DFT results

When KNa(IO3)2 (R3) is calculated with DD-r²SCANH with spin-orbit coupling, the DD-r2SCANH minimum direct gap minus fundamental gap is 0.05 eV. When LaAlBr (P-3m1) is calculated with r²SCAN+rVV10, the mean atomic volume is 30.3 A^3/atom.